DFT results

## Sr2SiF8 in C2/m, monoclinic
HSE06+BSE results
RI at 589 nm (incl. excitons): 1.503

## CuAl3 in P2/c
rev-vdW-DF2 results
calculated band gap: 0.00 eV

## Zr3C2 in P-3m1, trigonal
GGA-PBEsol results
c33: 237.7 GPa
c44: 31.13 GPa
unscreened plasma energy averaged over polarisation directions: 3.371 eV
free-carrier plasma energy in the ab plane: 3.758 eV
free-carrier plasma energy in the c direction: 2.419 eV
ρ0λ averaged over transport directions: 17.43 10⁻¹⁶ Ω m²

## WPd2Ag in P4/mmm, tetragonal
HSE results
B0: 176 GPa

## Ti2Nb4C3 in P-3m1
PBEsol+DMFT results
largest lasting magnetic moment of any d shell in the paramagnetic regime: 0.110 μ_B
max. instantaneous d moment: 1.696 μ_B
quasiparticle mass enhancement: 1.093

## AuGeP in R3m
PET-OMAD-S (machine-learned potential) results
heat of formation: -0.05 eV per atom

## TiNbMoN3 in Cm, monoclinic
r²SCAN results
volume: 10.2 Å³/atom

## BaLaPd2P2 in P-3m1, trigonal, at 1.5 GPa
HSE results
calculated band gap: 0.00 eV